Al1 Rh2 Ta1 in P4/mmm
functional: LDA
energy of formation: -0.81 eV/atom

Al5 As1 Bi2 P2 in I-4m2
functional: LDA
energy of formation: -0.28 eV/atom

In4SnO8 in C2/m
functional: LDA
remark: doubtful: it includes the strain energy of another functional's geometry
energy of formation: -1.72 eV/atom

Sc8In in I4/mmm
functional: rev-vdW-DF2
remark: doubtful: it includes the strain energy of another functional's geometry
energy of formation: -0.09 eV/atom

Cu1 Na2 O2 Rb1 in I4/mmm
functional: PBEsol
energy of formation: -1.10 eV/atom

Br1 Cl2 O1 Sb1 in C2/m
functional: r2SCAN
remark: doubtful: it includes the strain energy of another functional's geometry
energy of formation: -0.87 eV/atom

As1 Cd1 N1 Si1 in I212121
functional: r2SCAN
energy of formation: -0.29 eV/atom

Pt1 Zn1 Zr4 in Cmmm
functional: HSE06
energy of formation: -0.50 eV/atom